1. aqueous conversion of [CrO2Cl2(H2O)2] (distorted octahedral, singlet) to [CrO2Cl2] (tetrahedral, singlet), balanced with H2O(l): ωB97M-V/SMD//B3LYP-D4 with no outer waters (remark: not checked against measurements) standard Gibbs energy change at 25 °C -17.6 kJ mol⁻¹
2. aqueous conversion of [Co(CH3O3S)(H2O)5]⁺ (octahedral, quartet, ligand bound by 1 sulfuryl O) to [Co(CH3O3S)(H2O)4]⁺ (octahedral, quartet, ligand bound by 2 sulfuryl O), balanced by liquid water; ligand, in any protonation state: methanesulfonate: PBE0-D3(BJ)/SMD//B3LYP-D4 with no outer waters (remark: not checked against measurements) standard Gibbs energy change at 25 °C 15.3 kJ mol⁻¹
3. aqueous conversion of [Cu(C2H2O2S)(H2O)2]⁻ (T-shaped, singlet, ligand bound by 1 thiol S) to [Cu(C2H2O2S)(H2O)]⁻ (linear, singlet, ligand bound by 1 thiol S), balanced by liquid water; ligand, in any protonation state: thioglycolate: ωB97M-V/SMD//B3LYP-D4 with 12 explicit outer waters and a learned potential's vibrations (remark: not checked against measurements; unsure by about 10 kJ/mol) standard Gibbs energy change at 25 °C 8.0 kJ mol⁻¹
4. aqueous conversion of [Cu(C10H12N2O8)]²⁻ (octahedral, doublet, ligand bound by 2 amine N and 4 carboxyl O) to [Cu(C10H12N2O8)(H2O)]²⁻ (octahedral, doublet, ligand bound by 2 amine N and 3 carboxyl O), balanced by liquid water; ligand, in any protonation state: ethylenediaminetetraacetate: ωB97M-V/SMD//B3LYP-D4 with 12 explicit outer waters and a learned potential's vibrations (remark: not checked against measurements; unsure by about 10 kJ/mol) standard Gibbs energy change at 25 °C 13.0 kJ mol⁻¹
5. aqueous conversion of [Al(C6H4NO2)(H2O)4]²⁺ (octahedral, singlet, ligand bound by 1 carboxyl O and 1 ring N) to [Al(C6H5NO2)(OH)(H2O)4]²⁺ (octahedral, singlet, ligand bound by 1 carboxyl O, protonated at ring N), balanced by liquid water; ligand, in any protonation state: picolinate: ωB97M-V/SMD//B3LYP-D4 with 12 explicit outer waters and a learned potential's vibrations (remark: not checked against measurements; unsure by about 10 kJ/mol) standard Gibbs energy change at 25 °C 22.0 kJ mol⁻¹
6. aqueous conversion of [Mn(HO2)(OH)(H2O)4] (octahedral, sextet, ligand bound by 1 O, protonated at O) to [Mn(H2O2)(OH)2(H2O)3] (octahedral, sextet, ligand bound by 1 OH, protonated at O and coordinated O), balanced by liquid water; ligand, in any protonation state: peroxide: PBE0-D3(BJ)/SMD//B3LYP-D4 with no outer waters (remark: not checked against measurements) standard Gibbs energy change at 25 °C -5.1 kJ mol⁻¹
7. the aqueous conversion of [Cu(H2O)4]⁺ (tetrahedral, singlet) to [Cu(H2O)3]⁺ (T-shaped, singlet), balanced by liquid water: LC-ωPBE-D3(BJ)/SMD//B3LYP-D4 with no outer waters (remark: not checked against measurements) standard Gibbs energy change at 25 °C -6.5 kJ mol⁻¹
8. aqueous conversion of [HfF3(OH)(H2O)2] (octahedral, singlet) to [HfF3(OH)(H2O)4] (dodecahedral, singlet), balanced with H2O(l): LC-ωPBE-D3(BJ)/SMD//B3LYP-D4 with no outer waters (remark: not checked against measurements) standard Gibbs energy change at 25 °C 49.3 kJ mol⁻¹
9. aqueous conversion of [Ge(H2PO4)(OH)3(H2O)] (trigonal bipyramidal, singlet, ligand bound by 1 phosphoryl O, protonated at phosphoryl O ×2) to [Ge(H2PO4)(OH)3] (tetrahedral, singlet, ligand bound by 1 phosphoryl O, protonated at phosphoryl O ×2), balanced by liquid water; ligand, in any protonation state: phosphate: ωB97M-V/SMD//B3LYP-D4 with 12 explicit outer waters and a learned potential's vibrations (remark: not checked against measurements; unsure by about 10 kJ/mol) standard Gibbs energy change at 25 °C 9.0 kJ mol⁻¹
10. aqueous conversion of [Ti(SO4)2(H2O)4] (pentagonal bipyramidal, singlet, ligand bound by 3 sulfuryl O) to [Ti(SO4)2(H2O)4] (octahedral, singlet, ligand bound by 2 sulfuryl O), ligand, in any protonation state: sulfate: ωB97M-V/SMD//B3LYP-D4 with no outer waters (remark: not checked against measurements) standard Gibbs energy change at 25 °C 2.3 kJ mol⁻¹
11. aqueous conversion of [Fe(C2H4NO2)2(H2O)2]⁺ (octahedral, sextet, ligand bound by 2 amine N and 2 carboxyl O) to [Fe(C2H4NO2)(C2H5NO2)(OH)(H2O)3]⁺ (octahedral, sextet, ligand bound by 1 amine N and 1 carboxyl O, protonated at amine N), balanced by liquid water; ligand, in any protonation state: glycinate: ωB97M-V/SMD//B3LYP-D4 with 12 explicit outer waters and a learned potential's vibrations (remark: not checked against measurements; unsure by about 10 kJ/mol) standard Gibbs energy change at 25 °C 22.0 kJ mol⁻¹
12. aqueous conversion of [CdCl3(H2O)3]⁻ (distorted octahedral, singlet) to [CdCl3(H2O)2]⁻ (trigonal bipyramidal, singlet), balanced with H2O(l): LC-ωPBE-D3(BJ)/SMD//B3LYP-D4 with no outer waters (remark: not checked against measurements) standard Gibbs energy change at 25 °C -21.5 kJ mol⁻¹
13. aqueous conversion of [CuI(H2O)4]⁺ (square pyramidal, doublet) to [CuI(H2O)5]⁺ (octahedral, doublet), balanced with H2O(l): ωB97M-V/SMD//B3LYP-D4 with no outer waters (remark: not checked against measurements) standard Gibbs energy change at 25 °C 2.4 kJ mol⁻¹
14. aqueous conversion of [WF6]⁻ (octahedral, doublet) to [WF6(H2O)]⁻ (pentagonal bipyramidal, doublet), balanced with H2O(l): PBE0-D3(BJ)/SMD//B3LYP-D4 with no outer waters (remark: not checked against measurements) standard Gibbs energy change at 25 °C 38.8 kJ mol⁻¹
15. aqueous conversion of [TaO(H3SiO4)(OH)3(H2O)]⁻ (distorted octahedral, singlet, ligand bound by 1 O, protonated at O ×3) to [Ta(H3SiO4)(OH)5]⁻ (octahedral, singlet, ligand bound by 1 O, protonated at O ×3), balanced by liquid water; ligand, in any protonation state: silicate: PBE0-D3(BJ)/SMD//B3LYP-D4 with no outer waters (remark: not checked against measurements) standard Gibbs energy change at 25 °C -3.6 kJ mol⁻¹
16. the aqueous conversion of [Hf(CH3O3S)(OH)3(H2O)2] (distorted octahedral, singlet, ligand bound by 1 sulfuryl O) to [Hf(CH3O3S)(OH)3(H2O)] (octahedral, singlet, ligand bound by 2 sulfuryl O), balanced by liquid water; ligand, in any protonation state: methanesulfonate: ωB97M-V/SMD//B3LYP-D4 with no outer waters (remark: not checked against measurements) standard Gibbs energy change at 25 °C 15.8 kJ mol⁻¹
17. aqueous conversion of [Fe(H2NSO3)(H2O)5]²⁺ (octahedral, sextet, ligand bound by 1 sulfuryl O) to [Fe(H3NSO3)(OH)(H2O)4]²⁺ (octahedral, sextet, ligand bound by 1 sulfuryl O, protonated at amide N), balanced by liquid water; ligand, in any protonation state: sulfamate: r²SCAN-D4/SMD//B3LYP-D4 with no outer waters (remark: not checked against measurements) standard Gibbs energy change at 25 °C 2.9 kJ mol⁻¹
18. aqueous conversion of [NbO(O2)(OH)2(H2O)2]⁻ (distorted pentagonal bipyramidal, singlet, ligand bound by 2 O) to [NbO(O2)(OH)2]⁻ (trigonal bipyramidal, singlet, ligand bound by 2 O), balanced by liquid water; ligand, in any protonation state: peroxide: ωB97M-V/SMD//B3LYP-D4 with no outer waters (remark: not checked against measurements) standard Gibbs energy change at 25 °C -14.9 kJ mol⁻¹
19. aqueous conversion of [Ni(C6H5O3)(H2O)4]⁺ (octahedral, triplet, ligand bound by 1 carbonyl O and 1 phenolic O) to [Ni(C6H5O3)(H2O)3]⁺ (square pyramidal, triplet, ligand bound by 1 carbonyl O and 1 phenolic O), balanced by liquid water; ligand, in any protonation state: maltolate: r²SCAN-D4/SMD//B3LYP-D4 with no outer waters (remark: not checked against measurements) standard Gibbs energy change at 25 °C 23.5 kJ mol⁻¹
20. aqueous conversion of [Pb(H3SiO4)(H2O)3]⁺ (distorted seesaw, singlet, ligand bound by 1 O, protonated at O ×3) to [Pb(H3SiO4)(H2O)4]⁺ (square pyramidal, singlet, ligand bound by 1 O, protonated at O ×3), balanced by liquid water; ligand, in any protonation state: silicate: LC-ωPBE-D3(BJ)/SMD//B3LYP-D4 with no outer waters (remark: not checked against measurements) standard Gibbs energy change at 25 °C 11.5 kJ mol⁻¹
21. aqueous conversion of [Co(C4H5NO4)(H2O)3] (octahedral, quartet, ligand bound by 1 amine N and 2 carboxyl O) to [Co(C4H5NO4)(H2O)2] (trigonal bipyramidal, quartet, ligand bound by 1 amine N and 2 carboxyl O), balanced by liquid water; ligand, in any protonation state: iminodiacetate: PBE0-D3(BJ)/SMD//B3LYP-D4 with no outer waters (remark: not checked against measurements) standard Gibbs energy change at 25 °C 5.7 kJ mol⁻¹
22. aqueous conversion of [Fe(C6H5O7)(H2O)3]⁻ (octahedral, quintet, ligand bound by 1 alcohol OH and 2 carboxyl O, protonated at coordinated alcohol O) to [Fe(C6H5O7)(H2O)2]⁻ (trigonal bipyramidal, quintet, ligand bound by 1 alcohol OH and 2 carboxyl O, protonated at coordinated alcohol O), balanced by liquid water; ligand, in any protonation state: citrate: LC-ωPBE-D3(BJ)/SMD//B3LYP-D4 with no outer waters (remark: not checked against measurements) standard Gibbs energy change at 25 °C 9.2 kJ mol⁻¹
23. aqueous conversion of [Co(SO4)(H2O)5]⁺ (octahedral, singlet, ligand bound by 1 sulfuryl O) to [Co(SO4)(H2O)4]⁺ (octahedral, singlet, ligand bound by 2 sulfuryl O), balanced by liquid water; ligand, in any protonation state: sulfate: LC-ωPBE-D3(BJ)/SMD//B3LYP-D4 with no outer waters (remark: not checked against measurements) standard Gibbs energy change at 25 °C -3.2 kJ mol⁻¹
24. aqueous conversion of [ZrF4(H2O)4] (dodecahedral, singlet) to [ZrF4(H2O)2] (octahedral, singlet), balanced with H2O(l): ωB97M-V/SMD//B3LYP-D4 with no outer waters (remark: not checked against measurements) standard Gibbs energy change at 25 °C -24.8 kJ mol⁻¹
25. aqueous conversion of [CeF(H2O)7]²⁺ (square antiprismatic, doublet) to [CeF(H2O)8]²⁺ (tricapped trigonal prismatic, doublet), balanced with H2O(l): ωB97M-V/SMD//B3LYP-D4 with 12 explicit outer waters and a learned potential's vibrations (remark: not checked against measurements; unsure by about 10 kJ/mol; a structure keeps a stray imaginary mode) standard Gibbs energy change at 25 °C 9.0 kJ mol⁻¹
26. aqueous conversion of [SbF3(H2O)2] (roughly square pyramidal, singlet) to [SbF3(H2O)] (seesaw, singlet), balanced with H2O(l): r²SCAN-D4/SMD//B3LYP-D4 with no outer waters (remark: not checked against measurements) standard Gibbs energy change at 25 °C -4.6 kJ mol⁻¹
27. aqueous conversion of [Ge(C6H4O7)(OH)2(H2O)]²⁻ (octahedral, singlet, ligand bound by 1 alcohol O and 2 carboxyl O) to [Ge(C6H5O7)(OH)3]²⁻ (octahedral, singlet, ligand bound by 1 alcohol O and 2 carboxyl O, protonated at carboxyl O), balanced by liquid water; ligand, in any protonation state: citrate: ωB97M-V/SMD//B3LYP-D4 with 12 explicit outer waters and a learned potential's vibrations (remark: not checked against measurements; unsure by about 10 kJ/mol) standard Gibbs energy change at 25 °C 0.0 kJ mol⁻¹
28. aqueous conversion of [La(H3SiO4)(H2O)7]²⁺ (square antiprismatic, singlet, ligand bound by 1 O, protonated at O ×3) to [La(H3SiO4)(H2O)8]²⁺ (tricapped trigonal prismatic, singlet, ligand bound by 1 O, protonated at O ×3), balanced by liquid water; ligand, in any protonation state: silicate: ωB97M-V/SMD//B3LYP-D4 with 12 explicit outer waters and a learned potential's vibrations (remark: not checked against measurements; unsure by about 10 kJ/mol) standard Gibbs energy change at 25 °C 11.0 kJ mol⁻¹
29. aqueous conversion of [Cu(CO3)(H2O)2]⁻ (T-shaped, singlet, ligand bound by 1 O) to [Cu(HCO3)(OH)]⁻ (linear, singlet, ligand bound by 1 O, protonated at O), balanced by liquid water; ligand, in any protonation state: carbonate: r²SCAN-D4/SMD//B3LYP-D4 with no outer waters (remark: not checked against measurements) standard Gibbs energy change at 25 °C -18.8 kJ mol⁻¹
30. aqueous conversion of [ZrF(OH)4(H2O)]⁻ (distorted octahedral, singlet) to [ZrF(OH)4]⁻ (trigonal bipyramidal, singlet), balanced with H2O(l): ωB97M-V/SMD//B3LYP-D4 with no outer waters (remark: not checked against measurements) standard Gibbs energy change at 25 °C 8.4 kJ mol⁻¹
31. the aqueous conversion of [Cu(C2H8N2)(H2O)3]²⁺ (square pyramidal, doublet, ligand bound by 2 amine N) to [Cu(C2H8N2)(H2O)2]²⁺ (square planar, doublet, ligand bound by 2 amine N), balanced by liquid water; ligand, in any protonation state: ethylenediamine: PBE0-D3(BJ)/SMD//B3LYP-D4 with no outer waters (remark: not checked against measurements) standard Gibbs energy change at 25 °C 12.0 kJ mol⁻¹
32. the aqueous conversion of [Zn(C2H6O7P2)(H2O)4] (octahedral, singlet, ligand bound by 2 phosphoryl O, protonated at alcohol O and phosphoryl O ×2) to [Zn(C2H6O7P2)(H2O)3] (trigonal bipyramidal, singlet, ligand bound by 2 phosphoryl O, protonated at alcohol O and phosphoryl O ×2), balanced by liquid water; ligand, in any protonation state: 1-hydroxyethane-1,1-diphosphonate: r²SCAN-D4/SMD//B3LYP-D4 with no outer waters (remark: not checked against measurements) standard Gibbs energy change at 25 °C 1.1 kJ mol⁻¹